Computed values

crystal	symmetry	functional	result
Sn4CsS8	R-3m, No. 166	r2SCAN+rVV10	shear modulus of elasticity 11 GPa; Young's modulus 28 GPa
In2TeS2	Cmc21	r2SCAN+rVV10	smallest splitting between the lowest and next conduction bands near the conduction band minimum 0.81 eV; electron effective mass in the lightest direction 0.15 m0; m*e along the heaviest axis 0.28 m0; energy separation between the CBM and the opposite-spin conduction band edge 0.00 eV; energy of the next band above the CBM at the same k-point, relative to the CBM 0.89 eV; minimum VB1–VB2 splitting over states near the VBM 0.07 eV